- cubic Sr4Bi6O19 (I23, #197): DFT-r2SCAN maximum polar-mode LO frequency ωLO 653 cm⁻¹
- hexagonal ordered Ba0.25Ca0.75Se (P6_3/mmc, #194): r2SCAN+rVV10 vib. free energy (50 K) 25 meV/atom, vib. free energy (100 K) 21 meV/atom, vib. free energy (200 K) -1 meV/atom, vib. free energy (298 K) -34 meV/atom, vib. free energy (600 K) -179 meV/atom, vib. free energy (1000 K) -432 meV/atom
- tetragonal Ba2HI2F (P-4m2, #115), at 300 K: r2SCAN+rVV10 third-order anharmonic force in classically sampled thermal configurations as a percent of the harmonic force 20, percent of heat-carrying phonon scattering due to four-phonon processes 19, percentage of lattice thermal conductivity from wave-like tunnelling 4
- NaBaBi (P-62m), at 300 K: r2SCAN+rVV10 phonon thermal conductivity along the a axis 1.7 W m-1 K-1, LTC along the b-axis 1.7 W m-1 K-1, κph ∥ c 2.4 W m-1 K-1